First-principles data

| Crystal | Space group | Method | Average of the 4 shortest interatomic distances from the Li site [Å] |
|---|---|---|---|
| Li2ZnSiSe2Te2 | C2 | DFT-PBEsol | 2.605 |